With DD-PBE0, we obtain for Ca2ZnO3 (space group P-3m1) a calculated band gap E_g of 5.35 eV.

Calculations on Ba4Sr6NiPd (space group Pmmm) with DFT-PBEsol yield a ρ of 3.670 g/cc, an average nearest-neighbor distance of 3.395 Å, a cell length a of 4.371 Å, a unit-cell parameter b of 5.895 Å, a unit-cell parameter c of 21.78 Å and an average of the 6 shortest interatomic distances from the Ni site of 2.940 Å.

With DFT-PBEsol, we obtain for In5C3N (space group P63mc) a volume per atom of 16.5 A^3/atom.

Calculations on VTiTaSi3 (space group Imm2) with MS2 yield a DOS near E_F (about ±0.2 eV) of 0.664 states/eV per atom.

Calculations on Hf2Zr2S7Se (space group P3m1) with HSE06+D3(BJ) yield a calculated minimum direct band gap of 1.859 eV and a median of the optical transition energies of 5.320 eV.

Calculations on TiZrVS6 (space group P3m1) (on the lattice of HfZrVS6) with r²SCAN+rVV10 yield a net spin moment of 0.11 μB per atom.

With DFT-r2SCAN, we obtain for Mg2PtPd3 (space group Cmmm) an enthalpy of formation of -0.60 eV/atom.

Calculations on BaMn2NP (space group Cmcm) (at 7.5 GPa) with PBEsol+DMFT (remark: not the ground state) yield a largest persistent d-electron local moment in the paramagnet of 1.635 Bohr magnetons, a largest instantaneous d-shell magnetic moment of 2.535 Bohr magnetons and a quasiparticle mass enhancement of 3.506.

Calculations on Cs2La2SSe3 (space group P3m1) with optPBE-vdW yield a harmonic mean of the directional hole effective masses of 0.931 m0, a Hill shear modulus of 18.18 GPa, a VRH-averaged elastic modulus E of 46.18 GPa, a C11 of 58.44 GPa and a C12 of 22.87 GPa.

Calculations on Sc4Sb2BiP (space group P-3m1) with DFT-r2SCAN yield a volume per atom of 24.2 A^3/atom.

Calculations on φ-AgIn2 (space group I4/mcm) (+1.5% uniaxial strain along [001], other dimensions held) with DFT-r2SCAN (remark: doubtful: the k-mesh, or the interpolation on it, may be too coarse) yield a minimum distance from Ag to its nearest neighbors of 2.911 Å.

With DFT-PBEsol, we obtain for Sc8Ge4TeSe3 (space group R-3m) (remark: without LO-TO splitting) a maximum zone-center phonon frequency (no LO-TO splitting) of 279 cm^-1.

Calculations on CO (space group Pnma) (at 1 GPa) with rev-vdW-DF2 yield a volume per atom of 17.5 A^3/atom.

With r²SCAN+rVV10, we obtain for H4MnO2F2 (space group C2/m) (on the lattice of H4CuO2F2) an average nearest-neighbor distance of 1.215 Å and an average of the 4 shortest interatomic distances from the Mn site of 2.024 Å.

Calculations on SrBi2O6 (space group P-31m) (+3% uniaxial strain along [11-20], other dimensions held) with DFT-PBEsol yield a strong-absorption onset (α = 10 μm⁻¹) of 2.269 eV, a power reflection coefficient at 589 nm of 20.06 %, an index of refraction n for 589 nm light of 2.555, a k at 589 nm of 0.385, an index of refraction n for 193 nm light of 2.489 and a k at 193 nm of 0.813.

Calculations on Hf2Sn3Se10 (space group P-3m1) with r²SCAN+D3(BJ) yield an enthalpy of formation of -0.89 eV/atom.